First-principles data

1. bixbyite In2O3 (Ia-3), Al interstitial (Al(i)), defect charge of +3: r2SCAN meta-GGA on-site IFC of Al (softest axis) 28.0 eV/Å², Al self-force constant in the principal direction of intermediate stiffness 32.3 eV/Å², on-site spring constant k_max of aluminum in the direction of greatest stiffness 34.2 eV/Å²
2. zincblende SiC, Al atom occupying a C lattice site (Al(C)), +1 charge state with 2 unpaired e⁻: HSE06 hybrid DFT (remark: rough, as its electronic state depends on the k-points) on-site IFC of Al (softest axis) 14.2 eV/Å², Al self-force constant in the principal direction of intermediate stiffness 14.2 eV/Å², on-site spring constant k_max of aluminum in the direction of greatest stiffness 23.5 eV/Å²
3. zinc-blende GeSi (F-43m), Al on Si's site, ordered model, charge -1: r2SCAN meta-GGA onsite force constant Φii of the aluminum atom along any direction 11.4 eV/Å²
4. cubic BAs (F-43m), Al on B's site, neutral: HSE06 hybrid DFT onsite force constant Φii of the aluminum atom along any direction 18.2 eV/Å²
5. m-HfO2, Al atom occupying a Hf lattice site (Al(Hf)), defect charge of +1: HSE06 hybrid DFT (remark: rough, as a distortion around the defect is nearly unstable) on-site IFC of Al (softest axis) 11.4 eV/Å², Al self-force constant in the principal direction of intermediate stiffness 21.0 eV/Å², on-site spring constant k_max of aluminum in the direction of greatest stiffness 24.3 eV/Å²
6. zincblende GaSb (F-43m), Al atom occupying a Ga lattice site (Al(Ga)), charge state q = 0: HSE06 hybrid DFT onsite force constant Φii of the aluminum atom along any direction 8.8 eV/Å²
7. ZnInGaO4 (R3m), Al atom occupying an In lattice site (Al(In)), ordered cell, neutral defect: HSE06 hybrid DFT (remark: its small supercell probably lowers the symmetry) on-site IFC of Al (softest axis) 10.6 eV/Å², Al self-force constant in the principal direction of intermediate stiffness 14.0 eV/Å², on-site spring constant k_max of aluminum in the direction of greatest stiffness 14.0 eV/Å²
8. monoclinic ZrO2 (P21/c), Al on Zr's site, charge -1: r2SCAN meta-GGA on-site IFC of Al (softest axis) 9.2 eV/Å², Al self-force constant in the principal direction of intermediate stiffness 11.4 eV/Å², on-site spring constant k_max of aluminum in the direction of greatest stiffness 16.1 eV/Å²
9. cubic BP, Al atom occupying a B lattice site (Al(B)), charge state q = 0: GGA-PBEsol onsite force constant Φii of the aluminum atom along any direction 19.5 eV/Å²
10. β-Si3N4, Al atom occupying a Si lattice site (Al(Si)), defect charge of -1: GGA-PBEsol (remark: its small supercell probably lowers the symmetry) on-site IFC of Al (softest axis) 22.5 eV/Å², Al self-force constant in the principal direction of intermediate stiffness 25.4 eV/Å², on-site spring constant k_max of aluminum in the direction of greatest stiffness 27.9 eV/Å²
11. zincblende InAs, Al atom occupying an In lattice site (Al(In)), charge state q = 0: GGA-PBEsol (remark: the host's gap nearly or wholly closes in this functional) onsite force constant Φii of the aluminum atom along any direction 8.2 eV/Å²
12. zinc-blende InP (F-43m), interstitial Al, charge +3: GGA-PBEsol onsite force constant Φii of the aluminum atom along any direction 7.4 eV/Å²